Calculations on NaPdTl2F6 in I4/mmm with HSE06 yield a calculated VBM–CBM gap of 0.0 eV.
Calculations on LaY3S6 in P21/m with HSE06 yield a calculated VBM–CBM gap of 1.9 eV.